DFT results

| compound | symmetry | case | functional | Debye characteristic temperature from elastic data [K] | expt. |
|---|---|---|---|---|---|
| tetragonal ZrTaSi2 | P4/mmm | - | r2SCAN | 369.2 | - |
| fcc cobalt metal | - | - | PBEsol | 529.3 | Debye temperature 410 K (cubic) |
| hexagonal YNb | P-6m2 | - | PBEsol | 212.4 | - |
| trigonal YLaAl2O6 | P-3m1 | cell parameters taken from YLuAl2O6 | PBE | 534.1 | - |